PBEsol on HSE06 geometries predicts that an Al vacancy (V_Al) in α-alumina (charge -1, spin 1, about C1 symmetry, nucleus: Al with 6 O at 1.84 to 1.99 Å, 1.87 Å from the atom with the most spin, mean of 2 alike) has a ²⁷Al CQ of -1.94 MHz and a Voronoi atomic spin population ρ of -0.003 electrons.